Computed values

We ran GW (G0W0 from PBE) on ferroelectric LiNbO3 (R3c) (+2.4% biaxial strain in the (11-20) plane) and found that its calculated smallest direct gap is 4.992 eV. Measurements on unstrained LiNbO3 (R3c) find a smallest direct gap of 4.0 eV (single crystal, 298 K, direct transition).

We ran DFT (PBEsol) on GeIn3SbSe7 (P3m1) and found that its calculated E_g is 0.00 eV.

We ran DFT (PBEsol) on WMoSeTe2S (P3m1) (+1.5% biaxial strain in the (0001) plane) (remark: doubtful: it includes the strain energy of another functional's geometry) and found that its strain energy is 7.104 meV/atom.

We ran MACE-MPA-0 (machine-learned potential) on CaYPS (P4/mmm) (-0.8% biaxial strain in the (100) plane) and found that its V/N is 22.8 Å^3/atom.